Simulation summary

compound  space group  functional  result
monoclinic KCaPu2Br8  P2/m  r2SCAN+rVV10  sizes of spin moments (with spin-orbit coupling, Pu) 5.03 μB; net spin moment (with spin-orbit coupling) 10.72 μB per formula unit
LiWCl6  P1  r2SCAN+U+rVV10  sizes of spin moments (with spin-orbit coupling, W) 0.59 μB; net spin moment (with spin-orbit coupling) 0.48 μB per formula unit
tetragonal TaCrPt6  P4/mmm  r2SCAN meta-GGA  sizes of spin moments (with spin-orbit coupling, Cr) 3.44 μB; net spin moment (with spin-orbit coupling) 3.63 μB per formula unit
Pa6PS5  C2/m  r2SCAN meta-GGA  sizes of spin moments (with spin-orbit coupling, Pa) 0.00 μB; net spin moment (with spin-orbit coupling) 0.00 μB per formula unit
rhombohedral Ba3ScUS6  R-3c  r2SCAN+rVV10  sizes of spin moments (with spin-orbit coupling, U) 2.32 μB; net spin moment (with spin-orbit coupling) 2.89 μB per formula unit
monoclinic Cs2Li2NpTe4  C2/m  r2SCAN+rVV10  sizes of spin moments (with spin-orbit coupling, Np) 3.12 μB
triclinic LuOsO4  P-1  r2SCAN meta-GGA  sizes of spin moments (with spin-orbit coupling, Os) 1.06 μB
rhombohedral Gd3Pt4  R-3  r2SCAN meta-GGA  sizes of spin moments (with spin-orbit coupling, Gd) 7.00 μB; net spin moment (with spin-orbit coupling) 21.32 μB per formula unit
Cu2NpSb2O4Se2  C2/m  r2SCAN meta-GGA  sizes of spin moments (with spin-orbit coupling, Np) 2.55 μB; net spin moment (with spin-orbit coupling) 2.88 μB per formula unit
monoclinic Rb2Sr2IrO6  C2/m  r2SCAN meta-GGA  sizes of spin moments (with spin-orbit coupling, Ir) 1.14 μB; sizes of spin moments (with spin-orbit coupling, O) 0.17 μB
monoclinic CuFeAu2O6  C2/c  r2SCAN+U  sizes of spin moments (with spin-orbit coupling, Cu) 0.83 μB; sizes of spin moments (with spin-orbit coupling, Fe) 3.85 μB
Li3YbSb2  P-3m1  r2SCAN meta-GGA  sizes of spin moments (with spin-orbit coupling, Yb) 0.30 μB
CsLiNpCl6  P-31c  r2SCAN+U  sizes of spin moments (with spin-orbit coupling, Np) 2.73 μB; net spin moment (with spin-orbit coupling) 2.87 μB per formula unit
monoclinic RbMo2PoO8  C2/c  r2SCAN meta-GGA  sizes of spin moments (with spin-orbit coupling, Mo) 0.04 μB; net spin moment (with spin-orbit coupling) 0.22 μB per formula unit
trigonal KAm2Br6  P-31m  r2SCAN+rVV10  sizes of spin moments (with spin-orbit coupling, Am) 6.07 μB; net spin moment (with spin-orbit coupling) 12.71 μB per formula unit
hexagonal Co2Ir  P6/mmm  r2SCAN meta-GGA  sizes of spin moments (with spin-orbit coupling, Co) 2.07 μB; sizes of spin moments (with spin-orbit coupling, Ir) 0.66 μB; net spin moment (with spin-orbit coupling) 4.55 μB per formula unit